Calculated properties

AlOs [Pm-3m], Y-on-Os substitution (YOs), rich limits set by the pure elements or spontaneous vacancies, ignoring other compounds; optB86b-vdW on r2SCAN geometries (remark: not checked against measurements); solution energy (Os-rich, Y from bulk Y) 1.22 eV; solution energy (Al-rich, Y from bulk Y) 0.49 eV
Hf (hafnium) [P63/mmc], Sn on a lattice site (SnHf); optB86b-vdW on r2SCAN geometries (remark: not checked against measurements); solution energy (against bulk Sn) -0.80 eV
vitreous Na2Si2O5, one He atom, at one cell's lowest site, centred 2.67 Å from the nearest atom of the undisturbed glass, closest contact He to Na 2.67 Å; PBE0-D3(BJ) on r2SCAN+rVV10 geometries (remark: not checked against measurements; a learned potential made the glass); solution energy (from the free gas, negative if bound) -0.02 eV
TaN (tantalum mononitride) [P-62m], Mg-on-Ta substitution (MgTa), the lowest of the inequivalent sites, rich limits set by the pure elements or spontaneous vacancies, ignoring other compounds; optB86b-vdW on r2SCAN geometries (remark: not checked against measurements; may not be converged with the cell's size); solution energy (Ta-rich, Mg from bulk Mg) 0.51 eV; solution energy (N-rich, Mg from bulk Mg) -2.18 eV
WC [P-6m2], Pt on W's site, rich limits set by the pure elements or spontaneous vacancies, ignoring other compounds; optB86b-vdW on r2SCAN geometries (remark: not checked against measurements); solution energy (W-rich, Pt from bulk Pt) 3.32 eV; solution energy (C-rich, Pt from bulk Pt) 2.83 eV
W2N (ditungsten nitride) [I41/amd], La-on-W substitution (LaW); r²SCAN (remark: not checked against measurements; the host's order may not be its lowest; the ideal crystal is unstable in this method); solution energy (against bulk La and bulk W) 1.03 eV
amorphous La2Hf2O7 with one added Al atom, charge +3, Fermi level at mid-gap, mean over cells' lowest sites; HSE06 on r2SCAN geometries (remark: not checked against measurements; a learned potential made the glass); solution energy (against a free Al atom) -7.36 eV
RuSi (ruthenium monosilicide) [Pm-3m], Os-on-Si substitution (OsSi), rich limits set by the pure elements or spontaneous vacancies, ignoring other compounds; RPBE on r2SCAN geometries (remark: not checked against measurements; may not be converged with the cell's size); solution energy (Ru-rich, Os from bulk Os) 3.39 eV; solution energy (Si-rich, Os from bulk Os) 3.86 eV
TiSi2 (titanium disilicide) [Cmcm], Re-on-Ti substitution (ReTi); RPBE on r2SCAN geometries (remark: not checked against measurements); solution energy (against bulk Re and bulk Ti) 2.26 eV
amorphous Ta36Si14N50 with one added Pt atom, relaxed from the largest voids, mean over sites; r²SCAN (remark: not checked against measurements; a learned potential made the glass; the glass settled further at some sites; an estimate, as the glass settled further at some sites); solution energy (against bulk Pt) 0.37 eV
MoSi2 (molybdenum disilicide) [I4/mmm], Co-on-Mo substitution (CoMo), rich limits set by the pure elements or spontaneous vacancies, ignoring other compounds; PBEsol on r2SCAN geometries (remark: not checked against measurements; may not be converged with the cell's size); solution energy (Mo-rich, Co from bulk Co) 1.83 eV; solution energy (Si-rich, Co from bulk Co) 0.03 eV
RhSi (rhodium silicide) [Pnma], Ni-on-Si substitution (NiSi), rich limits set by the pure elements or spontaneous vacancies, ignoring other compounds; r²SCAN (remark: not checked against measurements); solution energy (Rh-rich, Ni from bulk Ni) 0.98 eV; solution energy (Si-rich, Ni from bulk Ni) 2.67 eV